DFT results

Task: estimate the GGA-PBE result for palladium(IV) oxide (PdO₂) (I4₁/amd, tetragonal).
Answer: lattice constant a 3.979 Å, lattice constant c 9.770 Å, density 5.943 g/cm³, mean distance to the nearest neighbour 1.987 Å, shortest distance from O to its first shell of neighbours 1.987 Å and longest distance from O to its first shell of neighbours 2.041 Å
When PdO2 (rutile, P42/mnm) is measured, the density is 7.44 g/cm³ (powder, pycnometric).

Q: What does PET-MAD-S 1.6 (machine-learned potential) give for SnTi₂WS₈ (C2/m, monoclinic) (-1% uniaxial strain along [001])?
A: The energy relative to the unstrained cell is 0.481 meV/atom and the uniaxial stress, positive in tension is -0.788 GPa.

Q: What does PBE+D3(BJ) give for zirconium(IV) iodide (ZrI₄) (P2/c, monoclinic)?
A: The density is 4.999 g/cm³, the mean distance to the nearest neighbour is 2.779 Å, the lattice constant a is 7.165 Å, the lattice constant b is 8.348 Å, the lattice constant c is 7.012 Å and the β of the conventional cell is 108.5 °.
Experiment gives it a density of 4.793 g/cm³ (monoclinic).

Q: What does GGA-PBEsol give for MoCr3O8 (P2/m) (-1.6% uniaxial strain along [001])?
A: The volume is 9.7 Å³/atom.